Computed values

YAl2 (Fd-3m) / r2SCAN+D3(BJ)-ATM (remark: doubtful: the average over energy may be far from the value at the Fermi level itself, and can even change the other way) / density of states N(E) averaged over approximately EF ± 0.4 eV 0.451 states/eV per atom
WRuN (P4/nmm) / r2SCAN / density of states N(E) averaged over approximately EF ± 0.4 eV 0.656 states/eV per atom
Cu2TlTe2 (I4/mmm), Ni substituting for Cu, 1 in 10 / SCAN / density of states N(E) averaged over approximately EF ± 0.4 eV 0.337 states/eV per atom
Ti2GeSi3 (C222), neutral Ge-on-Si antisite (next to 3 Ge, 6 Si and 5 Ti), 24-atom cell / r2SCAN / density of states N(E) averaged over approximately EF ± 0.4 eV 0.326 states/eV per atom
alpha′-CoFe / PBE (remark: doubtful) / density of states N(E) averaged over approximately EF ± 0.4 eV 0.641 states/eV per atom / spin polarization near the Fermi level -52.68 %
AgAlTe2 (R-3m), neutral tellurium vacancy, 28-atom supercell / PBEsol / density of states N(E) averaged over approximately EF ± 0.4 eV 0.235 states/eV per atom
GeSiCSn (R3m), antimony substitutional on germanium (3-fold site), on 1 of 8 sublattice sites / PBE / density of states N(E) averaged over approximately EF ± 0.4 eV 0.198 states/eV per atom
TiVSi2 (Pmm2) / PBE / density of states N(E) averaged over approximately EF ± 0.4 eV 0.625 states/eV per atom
Mg3MnNi2 (Fd-3m), Zn substituting for Mn, 1 in 4 / PBEsol / density of states N(E) averaged over approximately EF ± 0.4 eV 0.605 states/eV per atom / spin polarization near the Fermi level -4.16 % / cell spin magnetic moment 10.03 Bohr magnetons / maximum atom-resolved spin moment 2.984 Bohr magnetons
Re3MoO12 (P4/mmm), neutral oxygen vacancy (site 4 of 4), 32-atom supercell / AM05 / density of states N(E) averaged over approximately EF ± 0.4 eV 0.257 states/eV per atom
SnSi4C3Ge2 (P3m1), Ga substituting for Si (site 4 of 4), 25% Ga / WC / density of states N(E) averaged over approximately EF ± 0.4 eV 0.140 states/eV per atom
ZrWC2 (P-6m2) / PBEsol / density of states N(E) averaged over approximately EF ± 0.4 eV 0.580 states/eV per atom